Simulation summary

crystal	space group	system	theory	remark	result
BaSrBiAt	#160	(11-20)-oriented surface, 10.0 Å thin film	rMS-RPBEl	-	electron affinity 2.3 eV
tin carbide	#166	-	DFT (LDA)	-	density of states within about 0.2 eV of the Fermi level 0.101 states/eV per atom
MnBi2S4	P-1	Sb substituting for Mn (site 2 of 2), 1 in 4	MS0	not the ground state; doubtful: the moment doesn't fit the electron count, so bands are partly filled on this k-mesh	calculated widest gap near the Fermi level 0.868 eV; calculated gap between filled and empty levels 0.000 eV
Ru3CoNi2Al6	Amm2	neutral Co-on-Al antisite (next to 6 Al, 4 Ni and 4 Ru), 24-atom cell	MS0	-	density of states within about 0.4 eV of the Fermi level 0.431 states/eV per atom; spin polarisation near the Fermi level -1.66 %; net spin moment of the cell 3.041 μB; largest spin moment on one atom 1.971 μB